tetragonal P42/nmc ZrO₂ with Ce substituting 6.25% of the cations, in-plane cell vectors of the polar phase's (111) plane scaled by +2% biaxial strain, own orientation of lowest energy, one special quasi-random Zr₃₀Ce₂O₆₄ cell by r2SCAN+rVV10 (remark: this method missed its lab check; linear only in small fields) => mean static k value at fixed strain 63.7, clamped static out-of-plane κ for a fourfold axis about 55° to the film normal 32.9, smallest eigenvalue of the static εr tensor at zero strain change 19.5, middle eigenvalue of the static dielectric tensor at fixed strain 45.2, greatest principal value of the static relative permittivity tensor at zero strain change 126.4
perovskite LaScO3, (111) film at 0% biaxial strain, space group Pnma, pseudocubic axes a ≤ b ≤ c, single domain at 0 K and fixed strain by r2SCAN+rVV10 with PBEsol's Born charges and ε∞ (remark: not checked against measurements; functionals give different space groups) => average total (electronic + ionic) dielectric constant 30.4, out-of-plane static dielectric constant 29.7, static dielectric constant along a 30.1, static εr along b 30.6, static permittivity parallel to the c axis 30.6
polar orthorhombic (Pca21) Hf0.5Zr0.5O2 with Mg on 6.25% of the cation sites and compensating vacancies on 3.12% of the O sites, (111) film at 0% biaxial strain, one quasi-random Hf15Zr15Mg2O62 cell by r2SCAN+rVV10 (remark: not checked against measurements) => mean static k value at fixed strain 23.1, film k value (static, out-of-plane, fixed strain) 23.7, mean high-frequency relative permittivity 4.75, clamped static relative permittivity along a (long axis) 19.6, κ along b (static, fixed strain) 23.7, static dielectric constant parallel to the polarization axis c at constant strain 25.8
P42/nmc tetragonal modification of Hf₀.₅Zr₀.₅O₂, in-plane cell vectors of the polar phase's (011) plane scaled by -1% biaxial strain, own orientation of lowest energy, one special quasi-random Hf₁₆Zr₁₆O₆₄ cell by PBEsol (remark: the same calculation in r2SCAN+rVV10 missed its lab check; functionals disagree widely) => mean static k value at fixed strain 81.6, out-of-plane static dielectric constant (constant strain, c axis in plane) 169.2, smallest eigenvalue of the static εr tensor at zero strain change 18.8, middle eigenvalue of the static dielectric tensor at fixed strain 56.8, greatest principal value of the static relative permittivity tensor at zero strain change 169.2
Ca-substituted m-phase ZrO₂ (P21/c) with a Ca cation fraction of 3.12% and a compensating O-vacancy fraction of 1.56%, in-plane cell vectors of the polar phase's (001) plane scaled by -2% biaxial strain, own orientation of lowest energy, one special quasi-random Zr₃₁CaO₆₃ cell by LDA (remark: not checked against measurements) => mean static k value at fixed strain 18.3, ε⊥ at constant strain (long axis ∥ film normal, twofold axis in the film plane) 15.6, mean high-frequency relative permittivity 5.26, smallest eigenvalue of the static εr tensor at zero strain change 15.5, middle eigenvalue of the static dielectric tensor at fixed strain 19.2, greatest principal value of the static relative permittivity tensor at zero strain change 20.3
Sr-site-substituted SrTiO₃ in the perovskite structure (6 Ca per 8 f.u.), one SQS supercell relaxed to zero stress, P42mc symmetry, apc ≤ bpc ≤ cpc, monodomain, fixed-strain response at T = 0 K by LDA (remark: the same calculation in r2SCAN+rVV10 missed its lab check; the perovskite cell's tilts and polarity may come from its cation order; the cell is polar, so this may be a frozen ferroelectric's response; omits the quantum motion that keeps real SrTiO3 non-polar) => average total (electronic + ionic) dielectric constant 106, static dielectric constant along a 135, static εr along b 135, static permittivity parallel to the c axis 47.6
HfO₂ (Pca2₁), (101) thin film under -3% biaxial strain by LDA (remark: not checked against measurements) => mean static k value at fixed strain 20.0, film k value (static, out-of-plane, fixed strain) 21.1, mean high-frequency relative permittivity 5.19, clamped static relative permittivity along a (long axis) 18.4, κ along b (static, fixed strain) 20.6, static dielectric constant parallel to the polarization axis c at constant strain 21.0
monoclinic polymorph of ZrO₂ (space group P21/c), coherent with the (011) plane of the polar phase at -3% biaxial strain, in its own most stable orientation by r2SCAN+rVV10 (remark: not checked against measurements) => mean static k value at fixed strain 20.6, static permittivity normal to the film (at fixed strain, with its long axis at about 45° to the film's normal, its twofold axis in the film's plane and the normal within its acute angle) 19.2, mean high-frequency relative permittivity 4.85, smallest eigenvalue of the static εr tensor at zero strain change 16.7, middle eigenvalue of the static dielectric tensor at fixed strain 20.7, greatest principal value of the static relative permittivity tensor at zero strain change 24.4
tetragonal P42/nmc HfO₂ co-doped with V on 6.25% of cation sites and N on 3.12% of anion sites, zero stress, one Hf₃₀V₂O₆₂N₂ special quasirandom structure (SQS) by PBEsol (remark: the same calculation in r2SCAN+rVV10 missed its lab check; the tetragonal cell is distorted, and is tetragonal only on average; functionals disagree widely) => mean static k value at fixed strain 46.3, smallest eigenvalue of the static εr tensor at zero strain change 21.6, middle eigenvalue of the static dielectric tensor at fixed strain 55.0, greatest principal value of the static relative permittivity tensor at zero strain change 62.2
Sr-site-substituted SrTiO₃ in the perovskite structure (1 Ba per 4 f.u.), (001) film at +2% biaxial strain, space group Pmm2, pseudocubic axes a ≤ b, single domain at 0 K and fixed strain by r2SCAN+rVV10 with PBEsol's Born charges and ε∞ (remark: this method missed its lab check; functionals give different space groups; for one orientation of the dopants; the cell is polar, so this may be a frozen ferroelectric's response; omits the quantum motion that keeps real SrTiO3 non-polar) => average total (electronic + ionic) dielectric constant 68.0, out-of-plane static dielectric constant 99.7, static dielectric constant along a 52.2, static εr along b 52.2, static permittivity parallel to the c axis 99.7
ZrO₂ (polar orthorhombic Pca2₁) doped with Ga on 6.25% of the cation sublattice and charge-balanced by vacancies on 1.56% of O sites, (111) film, -1% epitaxial strain, one Zr₃₀Ga₂O₆₃ SQS supercell by PBEsol (remark: not checked against measurements; the polar phase is strongly distorted) => mean static k value at fixed strain 31.9, film k value (static, out-of-plane, fixed strain) 31.4, mean high-frequency relative permittivity 5.42, clamped static relative permittivity along a (long axis) 21.7, κ along b (static, fixed strain) 32.1, static dielectric constant parallel to the polarization axis c at constant strain 41.8
Ca-doped tetragonal (P42/nmc) HfO₂ with Ca on 3.12% of cation sites and compensating vacancies on 1.56% of O sites, in-plane cell vectors of the polar phase's (111) plane scaled by +2% biaxial strain, own orientation of lowest energy, one special quasi-random Hf₃₁CaO₆₃ cell by r2SCAN (remark: the same calculation in r2SCAN+rVV10 missed its lab check; the tetragonal cell is distorted, and is tetragonal only on average; linear only in small fields) => mean static k value at fixed strain 30.6, clamped static out-of-plane κ for a fourfold axis about 55° to the film normal 26.2, smallest eigenvalue of the static εr tensor at zero strain change 20.4, middle eigenvalue of the static dielectric tensor at fixed strain 31.8, greatest principal value of the static relative permittivity tensor at zero strain change 39.6
monoclinic (P21/c) HfO2 with Al on 6.25% of the cation sites and compensating vacancies on 1.56% of the O sites, clamped to the polar phase's (001) plane at -3% biaxial strain, in its own lowest orientation, one quasi-random Hf30Al2O63 cell by r2SCAN+rVV10 (remark: not checked against measurements) => mean static k value at fixed strain 16.5, ε⊥ at constant strain (long axis ∥ film normal, twofold axis in the film plane) 14.5, mean high-frequency relative permittivity 4.54, smallest eigenvalue of the static εr tensor at zero strain change 13.9, middle eigenvalue of the static dielectric tensor at fixed strain 17.2, greatest principal value of the static relative permittivity tensor at zero strain change 18.5
polar orthorhombic (Pca21) HfO2 with N on 9.38% of the anion sites and compensating vacancies on 4.69% of the O sites, stress-free, Hf32O55N6 cell by HSE06 (remark: the polar phase is strongly distorted) => mean static k value at fixed strain 23.3, clamped static relative permittivity along a (long axis) 20.1, κ along b (static, fixed strain) 22.3, static dielectric constant parallel to the polarization axis c at constant strain 27.4
Al-substituted rutile TiO₂ (16-f.u. supercell, 2 Al_Ti, 1 oxygen vacancy), most stable structure found, P1 symmetry, monodomain (110) film epitaxially constrained to MoO₂, axes referred to ideal rutile with a ≤ b, evaluated at fixed strain and 0 K by LDA (remark: the same calculation in r2SCAN+rVV10 missed its lab check; the rutile cell can't hold a distortion that may lower it; functionals disagree on whether it's polar; for one orientation of the dopants; the cell is polar, so this may be a frozen ferroelectric's response; undoped rutile TiO2 comes out much too soft) => average total (electronic + ionic) dielectric constant 183, out-of-plane static dielectric constant 44.8, static dielectric constant along a 131, static εr along b 127, static permittivity parallel to the c axis 291
rs-MgO (16-f.u. supercell, 4 Mg replaced with Be), one quasi-random cell, (111) film at -1% biaxial strain, space group P1, pseudocubic axes a ≤ b ≤ c, single domain at 0 K and fixed strain by PBEsol (remark: the same calculation in r2SCAN+rVV10 missed its lab check; for one orientation of the dopants; r2SCAN+rVV10 misses the rise in permittivity seen in real (Be,Mg)O films) => average total (electronic + ionic) dielectric constant 10.1, out-of-plane static dielectric constant 9.42, static dielectric constant along a 9.62, static εr along b 10.2, static permittivity parallel to the c axis 10.5
Mg-substituted m-phase ZrO₂ (P21/c) with a Mg cation fraction of 3.12% and a compensating O-vacancy fraction of 1.56%, in-plane cell vectors of the polar phase's (001) plane scaled by -3% biaxial strain, own orientation of lowest energy, one special quasi-random Zr₃₁MgO₆₃ cell by PBEsol (remark: not checked against measurements) => mean static k value at fixed strain 18.8, ε⊥ at constant strain (long axis ∥ film normal, twofold axis in the film plane) 16.3, mean high-frequency relative permittivity 5.26, smallest eigenvalue of the static εr tensor at zero strain change 16.1, middle eigenvalue of the static dielectric tensor at fixed strain 19.8, greatest principal value of the static relative permittivity tensor at zero strain change 20.6
O-deficient monoclinic Hf₀.₂₅Zr₀.₇₅O₂ (P21/c) with 4.69% of O sites vacant and uncompensated, zero stress, one Zr₂₄Hf₈O₆₁ special quasirandom structure (SQS) by PBEsol (remark: not checked against measurements) => mean static k value at fixed strain 20.6, mean high-frequency relative permittivity 6.26, smallest eigenvalue of the static εr tensor at zero strain change 16.4, middle eigenvalue of the static dielectric tensor at fixed strain 21.7, greatest principal value of the static relative permittivity tensor at zero strain change 23.8
polar orthorhombic (Pca21) HfO₂ with La on 6.25% of the cation sites and Nb on 6.25% of the cation sites, (001) film, -2% epitaxial strain, one Hf₂₈La₂Nb₂O₆₄ SQS supercell by LDA (remark: not checked against measurements) => mean static k value at fixed strain 22.2, film k value (static, out-of-plane, fixed strain) 23.1, mean high-frequency relative permittivity 5.31, clamped static relative permittivity along a (long axis) 19.5, κ along b (static, fixed strain) 24.1, static dielectric constant parallel to the polarization axis c at constant strain 23.1
HfO₂:Si (Pca2₁, Si on 6.25% of cation sites), (111) film, +2% epitaxial strain, one Hf₃₀Si₂O₆₄ SQS supercell by LDA (remark: not checked against measurements) => mean static k value at fixed strain 26.4, film k value (static, out-of-plane, fixed strain) 26.0, mean high-frequency relative permittivity 5.05, clamped static relative permittivity along a (long axis) 19.7, κ along b (static, fixed strain) 29.8, static dielectric constant parallel to the polarization axis c at constant strain 29.9
Hf₀.₅Zr₀.₅O₂:Ce (Pca2₁, Ce on 6.25% of cation sites), (001) film, -3% epitaxial strain, one Hf₁₅Zr₁₅Ce₂O₆₄ SQS supercell by r2SCAN (remark: not checked against measurements) => mean static k value at fixed strain 22.6, film k value (static, out-of-plane, fixed strain) 25.0, mean high-frequency relative permittivity 5.03, clamped static relative permittivity along a (long axis) 19.6, κ along b (static, fixed strain) 23.1, static dielectric constant parallel to the polarization axis c at constant strain 25.0
indium- and fluorine-doped TiO₂ anatase (1 In in place of titanium and 1 F in place of oxygen in 8 formula units), lowest arrangement found, stress-free, space group Cmm2, the ideal anatase cell's axes a ≤ b, single domain at 0 K and fixed strain by r2SCAN+rVV10 with PBEsol's Born charges and ε∞ (remark: this method missed its lab check) => average total (electronic + ionic) dielectric constant 46.9, static dielectric constant along a 42.1, static εr along b 75.0, static permittivity parallel to the c axis 23.6
SrHfO₃-based perovskite alloy with 1 Al on the Hf sublattice and 1 F on the O sublattice per 8 formula units, 0 K clamped monodomain response, lowest-energy atomic arrangement found, zero-stress geometry in P1, axes apc ≤ bpc ≤ cpc by LDA (remark: the same calculation in r2SCAN+rVV10 missed its lab check) => average total (electronic + ionic) dielectric constant 27.4, static dielectric constant along a 26.5, static εr along b 25.9, static permittivity parallel to the c axis 29.9
polar orthorhombic ZrO₂ with both Si substitution (3.12% of cation sites) and uncompensated O-site vacancies (3.12% of O sites), zero stress, one Zr₃₁SiO₆₂ special quasirandom structure (SQS) by HSE06 (remark: not checked against measurements) => mean static k value at fixed strain 25.8, mean high-frequency relative permittivity 5.02, clamped static relative permittivity along a (long axis) 21.3, κ along b (static, fixed strain) 28.5, static dielectric constant parallel to the polarization axis c at constant strain 27.6
polar orthorhombic (space group No. 29) Hf₀.₅Zr₀.₅O₂ co-substituted with Gd (3.12% of cation sites) and Sc (3.12% of cation sites) plus compensating O-site vacancies (1.56% of O sites), zero stress, one Hf₁₅Zr₁₅GdScO₆₃ special quasirandom structure (SQS) by r2SCAN => mean static k value at fixed strain 24.1, clamped static relative permittivity along a (long axis) 20.7, κ along b (static, fixed strain) 25.3, static dielectric constant parallel to the polarization axis c at constant strain 26.3
anatase cell of 8 TiO₂ units in which indium replaces 2 of the titanium atoms and 1 oxygen atom is missing, most stable configuration found, cell and ions fully relaxed, P1 symmetry, ideal anatase axes (a ≤ b), single-domain response at fixed strain, T = 0 K by PBEsol (remark: the same calculation in r2SCAN+rVV10 missed its lab check; the anatase cell is probably only metastable; the anatase cell is partly reconstructed) => average total (electronic + ionic) dielectric constant 21.0, static dielectric constant along a 15.7, static εr along b 26.2, static permittivity parallel to the c axis 21.2
Sr-site-substituted SrHfO₃ in the perovskite structure (4 Ca per 8 f.u.), one quasi-random cell, stress-free, space group Pm, pseudocubic axes a ≤ b ≤ c, single domain at 0 K and fixed strain by r2SCAN+rVV10 with PBEsol's Born charges and ε∞ (remark: this method missed its lab check; the perovskite cell's tilts and polarity may come from its cation order) => average total (electronic + ionic) dielectric constant 27.7, static dielectric constant along a 32.2, static εr along b 27.1, static permittivity parallel to the c axis 23.9
monoclinic polymorph of Hf₀.₇₅Zr₀.₂₅O₂ (space group P21/c), zero stress, one Hf₂₄Zr₈O₆₄ special quasirandom structure (SQS) by r2SCAN+rVV10 => mean static k value at fixed strain 17.9, smallest eigenvalue of the static εr tensor at zero strain change 14.6, middle eigenvalue of the static dielectric tensor at fixed strain 18.6, greatest principal value of the static relative permittivity tensor at zero strain change 20.4
polar orthorhombic (Pca21) ZrO2 with Ga on 3.12% of the cation sites and F on 1.56% of the anion sites, stress-free, one quasi-random Zr31GaO63F cell by PBEsol => mean static k value at fixed strain 26.4, clamped static relative permittivity along a (long axis) 22.7, κ along b (static, fixed strain) 28.5, static dielectric constant parallel to the polarization axis c at constant strain 28.1
tetragonal P42/nmc ZrO₂ with Sn substituting 37.5% of the cations, zero stress, one Zr₂₀Sn₁₂O₆₄ special quasirandom structure (SQS) by PBEsol (remark: the same calculation in r2SCAN+rVV10 missed its lab check; functionals disagree widely) => mean static k value at fixed strain 53.2, smallest eigenvalue of the static εr tensor at zero strain change 17.5, middle eigenvalue of the static dielectric tensor at fixed strain 57.2, greatest principal value of the static relative permittivity tensor at zero strain change 84.7
Ti-site-substituted SrTiO₃ in the perovskite structure (1 Zr per 4 f.u.), (001)-oriented film under -1% epitaxial strain, P1 symmetry, pseudocubic axes a ≤ b, monodomain at 0 K and fixed strain by r2SCAN+rVV10 with PBEsol's Born charges and ε∞ (remark: this method missed its lab check; for one orientation of the dopants; the cell is polar, so this may be a frozen ferroelectric's response; omits the quantum motion that keeps real SrTiO3 non-polar) => average total (electronic + ionic) dielectric constant 466, out-of-plane static dielectric constant 42.3, static dielectric constant along a 660, static εr along b 690, static permittivity parallel to the c axis 42.3
monoclinic (P21/c) ZrO2 with La on 6.25% of the cation sites and compensating vacancies on 1.56% of the O sites, with the dopants filling adjacent cation planes in turn, normal to the polar phase's c axis, stress-free, Zr30La2O63 cell by LDA => mean static k value at fixed strain 19.9, smallest eigenvalue of the static εr tensor at zero strain change 16.6, middle eigenvalue of the static dielectric tensor at fixed strain 20.7, greatest principal value of the static relative permittivity tensor at zero strain change 22.5